DFT results

## wurtzite InSb (space group P6<sub>3</sub>mc)
r2SCAN results
VRH shear modulus G: 21.98 GPa
E<sub>VRH</sub>: 56.37 GPa
c<sub>11</sub>: 75.46 GPa
c<sub>12</sub>: 31.07 GPa
c<sub>13</sub>: 21.85 GPa
c<sub>33</sub>: 87.94 GPa
measured: InSb (zincblende, F-43m): shear modulus 24.2 GPa (isotropic polycrystal average), Young's modulus 61.9 GPa (isotropic polycrystal average)

## Sr2ScTaO6 (space group Amm2)
MACE-MPA-0 (machine-learned potential) results
VRH shear modulus G: 68.65 GPa
E<sub>VRH</sub>: 175.7 GPa